How well do first-principles methods describe PSBr3 (Pa-3)?

Density. Calculations give 3.23 g/cm³ with r2SCAN+D4. Experiment gives 2.85 g/cm³ (cubic, 290 K, printed as specific gravity).